Calculated properties

Q: What does DFT-PBEsol give for silicon-doped tetragonal-phase Hf0.5Zr0.5O2 (P42/nmc), doping level 6.25% of cation sites (film constrained in plane to the (001) net of the polar phase, biaxially strained by +2%, own lowest-energy orientation, alloy modeled by one Hf15Zr15Si2O64 SQS) (remark: the same calculation in r2SCAN+rVV10 missed its lab check; the tetragonal cell is distorted, and is tetragonal only on average)?
A: The energy relative to the monoclinic film is 46.9 meV per formula unit.